Computed values

the reaction MoO2I2* + Al* → MoO2I* + AlI* on Mo(110) precovered with 14.3 Al per nm² (1.12 nm² cell) was studied in harmonic transition-state theory on r²SCAN+rVV10//rev-vdW-DF2 (remark: the same calculation in rev-vdW-DF2 missed its lab check on clean surfaces' barriers; it may split as it lands; only an estimate, as no saddle converged; may be too fast, as any rise to the separated fragments isn't counted), where its log10 of the forward rate constant in s⁻¹ (200 °C, per site at unit coverages) equals 3.7, its log10 of the forward rate constant in s⁻¹ (300 °C, per site at unit coverages) equals 5.3 and its log10 of the forward rate constant in s⁻¹ (400 °C, per site at unit coverages) equals 6.3. Within PBEsol ΔSCF on r²SCAN+rVV10 geometries, a Hf atom (in C6H18HfN3; bonded to 3 N, and to As of the surface) of the adsorbed product of the step Hf(NMe2)4 → Hf(NMe2)3* + NMe2* on clean (110) surface of InAs (coverage 0.64 per nm²) (remark: not checked against measurements; the product may have lower forms; less sure for a transition metal in a compound) is found to have a core-level Hf 4f7/2 binding-energy shift (relative to Hf bonded to 4 N in gaseous Hf(NMe2)4) of -0.04 eV. Zinc hopping between interstitial positions in hexagonal HfB$_2$ (space group P6/mmm, #191) was studied in r2SCAN, where its magnetic moment of Zn (in the lowest state) equals 0 μB, its relaxation volume (in the lowest state) equals 22.8 Å³ and its shortest Zn-B distance (in the lowest state) equals 2.00 Å. Within PBEsol + Landauer transport, W substituting for Si at the (131) twin boundary in C54 TiSi$_2$ (1.37 solute atoms per nm², with a the shortest axis and c the longest) (remark: the same calculation in r2SCAN missed its lab check on pure metals' clean boundaries; may not be converged) is found to have a specific resistance added to the clean boundary's of 0 fΩ m², a specific resistance of 1.92 fΩ m², a mean electron reflection probability of 54.5 % and a Landauer conductance per area of 0.2834 ×10¹⁵ S/m².